Computed values

We ran DFT (r2SCAN) on cubic ErTb6Te8 in Fm-3m and found that its ρ_calc is 7.65 g/cm^3, its formation energy ΔEcp relative to the most competing phases is 9 meV/atom and its Fermi-level density of states is 0.41 per eV per atom. When tetragonal AlNi6W in P4/mmm is calculated with DFT (r2SCAN), the ρ_calc is 10.29 g/cm^3, the formation energy ΔEcp relative to the most competing phases is 67 meV/atom, the crystal binding energy relative to isolated atoms is 5.12 eV/atom and the Fermi-level density of states is 0.81 per eV per atom. We ran r2SCAN+rVV10 on monoclinic CdBi4Se7 in C2/m and found that its ρ_calc is 7.41 g/cm^3, its formation energy ΔEcp relative to the most competing phases is 10 meV/atom and its crystal binding energy relative to isolated atoms is 3.01 eV/atom. When hexagonal SnCoHf in P-62m is calculated with DFT (r2SCAN), the ρ_calc is 11.44 g/cm^3, the formation energy ΔEcp relative to the most competing phases is 13 meV/atom, the crystal binding energy relative to isolated atoms is 5.16 eV/atom and the Fermi-level density of states is 0.21 per eV per atom. In experiments on Ca4LiB3N6 (Im-3m), the density is 2.615 g/cm³ (cubic, X-ray density). We ran DFT (r2SCAN) on cubic Ca4LiB3N6 in Im-3m and found that its ρ_calc is 2.65 g/cm^3, its formation energy ΔEcp relative to the most competing phases is -41 meV/atom and its crystal binding energy relative to isolated atoms is 5.43 eV/atom. We ran DFT (r2SCAN) on tetragonal Al3AgAs2Te2 in P-4m2 and found that its ρ_calc is 4.64 g/cm^3, its formation energy ΔEcp relative to the most competing phases is 34 meV/atom and its crystal binding energy relative to isolated atoms is 3.49 eV/atom. Experimentally, MoO3 (rhombic, Pnma) has a density of 4.7 g/cm³ and a cohesive energy of 5.5367 eV per atom (0 K). When β′-MoO3 in P21/c is calculated with DFT (r2SCAN), the ρ_calc is 4.46 g/cm^3, the formation energy ΔEcp relative to the most competing phases is -33 meV/atom and the crystal binding energy relative to isolated atoms is 5.61 eV/atom. When rhombohedral Ir7Ni6 in R-3m is calculated with DFT (r2SCAN), the ρ_calc is 15.00 g/cm^3, the formation energy ΔEcp relative to the most competing phases is 437 meV/atom, the crystal binding energy relative to isolated atoms is 5.57 eV/atom and the Fermi-level density of states is 1.07 per eV per atom. We ran rev-vdW-DF2 on orthorhombic SnAlLiS4 in Imma and found that its ρ_calc is 3.37 g/cm^3 and its formation energy ΔEcp relative to the most competing phases is 3 meV/atom. When orthorhombic Ga8Ag3Tb3 in Immm is calculated with DFT (r2SCAN), the ρ_calc is 8.58 g/cm^3, the formation energy ΔEcp relative to the most competing phases is -1 meV/atom and the Fermi-level density of states is 0.20 per eV per atom. When rhombohedral ordered MgTe0.25Se0.75 in R3m is calculated with r2SCAN+rVV10, the ρ_calc is 3.45 g/cm^3, the formation energy ΔEcp relative to the most competing phases is 37 meV/atom and the crystal binding energy relative to isolated atoms is 3.56 eV/atom. We ran r2SCAN+rVV10 on Sr2InGe in P21/m and found that its ρ_calc is 4.70 g/cm^3, its formation energy ΔEcp relative to the most competing phases is 21 meV/atom, its crystal binding energy relative to isolated atoms is 3.29 eV/atom and its Fermi-level density of states is 0.49 per eV per atom. We ran hybrid DFT (HSE06) on monoclinic potassium neodymium tungstate in C2/m and found that its ρ_calc is 6.72 g/cm^3 and its formation energy ΔEcp relative to the most competing phases is -36 meV/atom. When CaCu2O2 in I41/amd is calculated with DFT (r2SCAN), the ρ_calc is 5.07 g/cm^3, the formation energy ΔEcp relative to the most competing phases is 71 meV/atom and the crystal binding energy relative to isolated atoms is 4.65 eV/atom. We ran r2SCAN+U on monoclinic WVO4 in C2/m and found that its ρ_calc is 6.49 g/cm^3 and its formation energy ΔEcp relative to the most competing phases is 75 meV/atom. We ran DFT (r2SCAN) on orthorhombic CdY6Si2 in Immm and found that its ρ_calc is 4.87 g/cm^3, its formation energy ΔEcp relative to the most competing phases is 12 meV/atom, its crystal binding energy relative to isolated atoms is 4.45 eV/atom and its Fermi-level density of states is 0.65 per eV per atom. We ran DFT (r2SCAN) on orthorhombic PtNbGe in Pnma and found that its ρ_calc is 12.45 g/cm^3, its formation energy ΔEcp relative to the most competing phases is -9 meV/atom, its crystal binding energy relative to isolated atoms is 5.91 eV/atom and its Fermi-level density of states is 0.53 per eV per atom. We ran DFT (r2SCAN) on AlTi4Se8 in F-43m and found that its ρ_calc is 4.89 g/cm^3, its formation energy ΔEcp relative to the most competing phases is -3 meV/atom, its crystal binding energy relative to isolated atoms is 4.56 eV/atom and its Fermi-level density of states is 0.18 per eV per atom. We ran DFT (r2SCAN) on orthorhombic Pd8LiSb2 in Immm and found that its ρ_calc is 10.29 g/cm^3, its formation energy ΔEcp relative to the most competing phases is 40 meV/atom, its crystal binding energy relative to isolated atoms is 3.98 eV/atom and its Fermi-level density of states is 0.29 per eV per atom. When monoclinic Ag3KTe2 in C2/m is calculated with r2SCAN+rVV10, the ρ_calc is 6.32 g/cm^3, the formation energy ΔEcp relative to the most competing phases is -4 meV/atom and the crystal binding energy relative to isolated atoms is 3.01 eV/atom. When tetragonal Ta2YLi2O7 in I4/mmm is calculated with DFT (r2SCAN), the ρ_calc is 6.79 g/cm^3, the formation energy ΔEcp relative to the most competing phases is 154 meV/atom, the crystal binding energy relative to isolated atoms is 6.55 eV/atom and the Fermi-level density of states is 0.09 per eV per atom. We ran DFT (r2SCAN) on monoclinic KNbO8P2 in P21/c and found that its ρ_calc is 2.97 g/cm^3, its formation energy ΔEcp relative to the most competing phases is 8 meV/atom and its crystal binding energy relative to isolated atoms is 5.65 eV/atom. We ran DFT (r2SCAN) on monoclinic Y3Te2S2 in C2/m and found that its ρ_calc is 4.96 g/cm^3, its formation energy ΔEcp relative to the most competing phases is 35 meV/atom and its Fermi-level density of states is 0.26 per eV per atom. We ran r2SCAN+rVV10 on Ra2MnS3 in Pnma and found that its ρ_calc is 5.80 g/cm^3, its formation energy ΔEcp relative to the most competing phases is -8 meV/atom and its crystal binding energy relative to isolated atoms is 4.62 eV/atom.